Simulation summary

Within DFT (LDA), rhombohedral CaPbTe2 in R-3m is found to have a wavenumber of the lowest-lying optical phonon at the Brillouin zone centre (negative if imaginary) of 62.14 cm^-1. Within DFT-PBEsol, rhombohedral Ba2BiO6Sc in R-3 (+2% (0001) biaxial strain, out-of-plane dimension fixed) is found to have a wavenumber of the lowest-lying optical phonon at the Brillouin zone centre (negative if imaginary) of 44.35 cm^-1. Within DFT-PBEsol, monoclinic Cs5F2H3 in C2/m (biaxially strained by +2.4% in the (001) plane) is found to have a wavenumber of the lowest-lying optical phonon at the Brillouin zone centre (negative if imaginary) of 31.53 cm^-1, a mean high-frequency relative permittivity of 2.872 and a mean long-wavelength refractive index of 1.695. Within DFT-HSE06, C54 titanium digermanide (uniaxially strained by -1.5% along [001], zero transverse strain) is found to have a wavenumber of the lowest-lying optical phonon at the Brillouin zone centre (negative if imaginary) of 97.70 cm^-1. Mg2ZrN2 in P-3m1 (-1% uniaxial strain along [0001]) was studied in DFT-r2SCAN, where its wavenumber of the lowest-lying optical phonon at the Brillouin zone centre (negative if imaginary) equals 168.8 cm^-1. Within DFT-r2SCAN, cubic HfIrMoZr in F-43m is found to have a wavenumber of the lowest-lying optical phonon at the Brillouin zone centre (negative if imaginary) of 138.5 cm^-1, a λ of 0.669 and a mean free path le of conduction electrons at room temperature of 9.124 nm. tetragonal O6RuSr2Ti in I4/m (pressurized to 10 GPa) was studied in SevenNet-l3i5 (machine-learned potential), where its wavenumber of the lowest-lying optical phonon at the Brillouin zone centre (negative if imaginary) equals 42.69 cm^-1. TiSe in P63/mmc (+1% uniaxial strain along [0001]) was studied in PBEsol+D3(BJ), where its wavenumber of the lowest-lying optical phonon at the Brillouin zone centre (negative if imaginary) equals 182.8 cm^-1. Within DFT-r2SCAN, Pb2Zn5S5Te2 in R3m is found to have a wavenumber of the lowest-lying optical phonon at the Brillouin zone centre (negative if imaginary) of -25.95 cm^-1. Within rVV10, trigonal F2O6P2Ti in P-3 is found to have a wavenumber of the lowest-lying optical phonon at the Brillouin zone centre (negative if imaginary) of 77.08 cm^-1. MgTiRhIn in F-43m was studied in DFT-r2SCAN, where its wavenumber of the lowest-lying optical phonon at the Brillouin zone centre (negative if imaginary) equals 154.4 cm^-1, its lattice thermal conductivity at room temperature, averaged over x, y and z equals 4.845 W/mK and its lattice thermal conductivity (κxx + κyy + κzz)/3 at room temperature with one isotope per element equals 4.871 W/mK. Within DFT-PBEsol, ScYPt2 in P4/mmm is found to have a wavenumber of the lowest-lying optical phonon at the Brillouin zone centre (negative if imaginary) of 69.17 cm^-1, a basal-plane resistivity due to electron-phonon scattering at room temperature of 15.51 micro-ohm cm, a phonon-limited resistivity along the c axis at room temperature of 18.15 micro-ohm cm, a λ of 0.564 and a mean free path le of conduction electrons at room temperature of 5.923 nm.